DFT results

Q: What does r²SCAN ΔSCF on r²SCAN+rVV10 geometries give for an O atom (bonded to H and O, and to Hf of the surface) of intact adsorbed H2O2 on OH-terminated m-HfO$_{2}$(001) (7.6 bridging OH nm⁻²) (adsorbed at a surface density of 0.95 × 10¹⁴ per cm²) (remark: its lab check passed, but had no case like this; less sure, as electrons probably drifted into a level that the hole pulls down)?
A: The core-level O 1s binding energy (from the vacuum level of the adsorbate-free surface, calibrated to one measured line) is 539.94 eV, the core-level O 1s binding-energy shift (relative to the substrate's own line) is 4.64 eV and the final-state (screening) part of the O 1s shift (relative to the substrate's own line) is 1.23 eV.

Task: estimate the r²SCAN ΔSCF on r²SCAN+rVV10 geometries result for a surface O atom (bonded to H and 2 Al, and to Al of the adsorbate; donating 2 H bonds to O; 0.1 Å below the adsorbate-free surface's top heavy atom) beside the adsorbed product of the step O-AlMe(OiPr)* + O3 → O-AlMe(OCMe2-OOOH)* (earlier: AlMe2(OiPr) monomer binds at O-H and loses Me as CH4) on hydroxylated α-Al2O3(0001), with 15.3 bridging OH per nm² (coverage 0.73 per nm²) (remark: its lab check passed, but had no case like this; the product may have lower forms).
Answer: core-level O 1s binding energy (from the vacuum level of the adsorbate-free surface, calibrated to one measured line) 535.90 eV, core-level O 1s binding-energy shift (relative to the substrate's own line) 1.66 eV, initial-state part of the O 1s shift (relative to the substrate's own line) 1.04 eV and final-state (screening) part of the O 1s shift (relative to the substrate's own line) 0.62 eV

Task: estimate the HSE06 ΔSCF on r²SCAN+rVV10 geometries result for a surface O atom (bonded to H and Zr, and to W of the adsorbate; 0.5 Å above the adsorbate-free surface's top heavy atom) beside intact adsorbed WF6 on OH-terminated m-ZrO$_{2}$(-111) (4.5 bridging OH nm⁻²) (adsorbed at a surface density of 0.75 × 10¹⁴ per cm²) (remark: its lab check passed, but had no case like this; a bond of the surface opens).
Answer: core-level O 1s binding energy (from the vacuum level of the adsorbate-free surface, calibrated to one measured line) 537.12 eV and core-level O 1s binding-energy shift (relative to the substrate's own line) 2.49 eV

Task: estimate the r²SCAN ΔSCF on r²SCAN+rVV10 geometries result for a surface O atom (bonded to H and Si, and to Al of the adsorbate; 0.1 Å below the adsorbate-free surface's top heavy atom) beside the adsorbed product of the step O-AlEt2* + O3 → O-AlEt(CH2CH2-OOOH)* (earlier: AlEt3 monomer binds at O-H and loses Et as C2H6) on α-cristobalite SiO$_{2}$ (101) with silanol number α$_{OH}$ = 4.9 nm⁻² (single silanols) (adsorbed at a surface density of 0.61 × 10¹⁴ per cm²) (remark: its lab check passed, but had no case like this; the product may have lower forms).
Answer: core-level O 1s binding energy (from the vacuum level of the adsorbate-free surface, calibrated to one measured line) 539.82 eV, core-level O 1s binding-energy shift (relative to the substrate's own line) 1.85 eV, initial-state part of the O 1s shift (relative to the substrate's own line) 1.59 eV and final-state (screening) part of the O 1s shift (relative to the substrate's own line) 0.26 eV

Task: estimate the PBEsol ΔSCF on r²SCAN+rVV10 geometries result for a surface O atom (bonded to Zn, and to Ga of the adsorbate; accepting an H bond from O; 0.6 Å above the adsorbate-free surface's top heavy atom) beside the adsorbed product of the step O-H* + Ga(NMe2)3 → O-Ga(NMe2)2* + HNMe2 on hydroxyl-covered wurtzite-type ZnO(0001) bearing 5.6 bridge-bonded OH groups per square nanometer (adsorbed at a surface density of 0.92 × 10¹⁴ per cm²) (remark: its lab check passed, but had no case like this; the slab has an unscreened polarization field; the slab's own field lowers the top's lines by roughly 0.2 eV against the substrate's; the product may have lower forms).
Answer: core-level O 1s binding energy (from the vacuum level of the adsorbate-free surface, calibrated to one measured line) 532.27 eV and core-level O 1s binding-energy shift (relative to the substrate's own line) -1.26 eV